{"compound": "gaseous Hf(CH2tBu)Cl3", "system": "name: trichloro(neopentyl)hafnium", "method": "binary-encounter-Bethe (BEB) theory on G0W0 levels//ωB97X-D3(BJ)", "remark": "not checked against measurements", "ionization rate constant Kiz for Maxwellian electrons at Te = 2 eV [m³/s]": 5e-16, "ionization rate constant Kiz for Maxwellian electrons at Te = 3 eV [m³/s]": 4.9e-15, "ionization rate constant Kiz for Maxwellian electrons at Te = 5 eV [m³/s]": 3.6e-14, "ionization rate constant Kiz for Maxwellian electrons at Te = 10 eV [m³/s]": 2e-13}
{"compound": "β-Si3N4(0001) with 6.0 NH2 and 6.0 NH per nm²", "system": "band of the symmetric N-H stretch of weakly hydrogen-bonded NH2 bonded to Si (3 modes per cell) at the reacting site before the step N-H* + Ru(EtCp)(dmpd) → N-Ru(EtCp)* + Hdmpd (dmpd = 2,4-dimethylpentadienyl), 1.5 nm² cell", "method": "r2SCAN+rVV10", "mean bond length ⟨r⟩ of the stretching bonds [Å]": 1.011, "Cartesian interatomic force constant along the bond [eV/Å²]": 41.8, "dHB(H···N) [Å]": 2.24}